First-principles data

Crystal; Space group; System; Theory; Result
HfZrO4; P21; Rh on Zr's site, an ordered alloy; HSE06; "r_min(Rh–O), charge state q = -3 2.00 Å; off-center displacement of Rh (charge state -3) 0.97 Å; r_min(Rh–O), charge state q = -5 2.05 Å; off-center displacement of Rh (charge state -5) 1.27 Å"
ceria (CeO2); Fm-3m; Rh on Ce's site; DD-RSH-CAM; "r_min(Rh–O), charge state q = +4 1.92 Å; off-center displacement of Rh (charge state +4) 0.45 Å; r_min(Rh–O), charge state q = -1 1.88 Å; off-center displacement of Rh (charge state -1) 1.12 Å; r_min(Rh–O), charge state q = -2 1.97 Å; off-center displacement of Rh (charge state -2) 1.16 Å"
alpha-quartz GeO2; P3121; Rh on Ge's site; r2SCAN; "r_min(Rh–O), charge state q = -3 1.93 Å; off-center displacement of Rh (charge state -3) 0.65 Å"
rhombohedral LaAlO3; -; point defect Rh(La); r2SCAN; "r_min(Rh–O), charge state q = +2 1.80 Å; off-center displacement of Rh (charge state +2) 0.82 Å; r_min(Rh–O), charge state q = 0 1.93 Å; off-center displacement of Rh (charge state 0) 0.94 Å; r_min(Rh–O), charge state q = -1 2.12 Å; off-center displacement of Rh (charge state -1) 0.86 Å"